Simulation summary

Crystal	Symmetry	System	Method	Result
Zn3Hg3S5Se	P1	-	HSE06 hybrid DFT	calculated smallest valence-to-conduction band gap at the same k-point 1.563 eV
Al6Si5	R-3c, no. 167	-	HSE06 hybrid DFT	calculated smallest valence-to-conduction band gap at the same k-point 1.408 eV; directional harmonic mean hole mass ⟨1/mh*⟩⁻¹ 0.350 mₑ
TiZr2HfO8	C222, no. 21	(010) in-plane biaxial strain of +1.5%	DSH	calculated smallest valence-to-conduction band gap at the same k-point 5.661 eV
C8H16N2O8S2	P-1, no. 2	-	HSE06+D3(BJ)	calculated smallest valence-to-conduction band gap at the same k-point 4.779 eV
NaTiSe4	P21/c	+1% biaxial strain in the (010) plane	DSH	calculated smallest valence-to-conduction band gap at the same k-point 2.077 eV
HgCdTl4Si2S8	P-42m, no. 111	-	MVS	calculated smallest valence-to-conduction band gap at the same k-point 1.464 eV
GaHg2RbTe4	I222, no. 23	constrained to the RbHg2InTe4 lattice	HSE06 hybrid DFT	calculated smallest valence-to-conduction band gap at the same k-point 2.022 eV
HfCdN2	I41/amd, no. 141	-	DFT (PBEsol)	calculated smallest valence-to-conduction band gap at the same k-point 1.659 eV